First-principles data

SbInSe2Te, nanosheet, ε_biax = +2% in plane by DFT (PBEsol) => E_strain 5.931 meV per atom, average in-plane stress σ2D (+ tensile, − compressive) 1.596 N/m
C15 TaCo2 in Fd-3m, cubic, uniaxial strain ∥ [001]: +3.6%, transverse dimensions constant by EAM (force field) => E_strain 13.24 meV per atom, σ_uniaxial (tensile > 0) 8.755 GPa
Sr2PbTi3O9 in P4/mmm, +1% biaxial strain in the (001) plane by DFT (PBE) => E_strain 2.253 meV per atom, average in-plane normal stress (+ tensile, − compressive) 3.166 GPa
intermetallic AgCu2Ga in P4/mmm, tetragonal, biaxial ε∥ = +1%, (001) plane by MACE-MPA-0 (machine-learned potential) (remark: doubtful: it relaxed to a cell whose proportions differ from the given one's by over 8%) => E_strain 0.408 meV per atom, average in-plane normal stress (+ tensile, − compressive) 0.474 GPa
ordered Ge0.5Si2.5N4 in R-3m, rhombohedral, biaxial ε∥ = +0.75%, (0001) plane by GFN1-xTB (tight binding) => E_strain 1.744 meV per atom, average in-plane normal stress (+ tensile, − compressive) 3.959 GPa
cadmium mercury telluride Cd2HgTe3 in I-4m2, tetragonal, biaxial ε∥ = -0.8%, (001) plane by DFT (PBEsol) => E_strain 0.624 meV per atom, average in-plane normal stress (+ tensile, − compressive) -0.327 GPa
ordered In0.5Ga0.5P in P3m1, trigonal, +2.4% biaxial strain in (0001), no Poisson relaxation by DFT (r2SCAN) => E_strain 14.03 meV per atom, average in-plane normal stress (+ tensile, − compressive) 3.938 GPa
aluminium arsenate (AlAsO4) in P3121, trigonal, uniaxial strain ∥ [0001]: +1.6%, transverse dimensions constant by DFT (PBE) => E_strain 0.798 meV per atom, σ_uniaxial (tensile > 0) 1.254 GPa